Computed values

Within rev-vdW-DF2, the band of the bend of GeH bonded to three Ge (2 modes per cell) at the reacting site before the step GeH3(g) + H* → GeH4(g) (at a surface Ge atom) on Ge(111) covered with adsorbed H (lateral cell size 1.2 nm²) (remark: not checked against measurements) is found to have an infrared intensity (per cell, field normal to the surface) of 0.0 km/mol.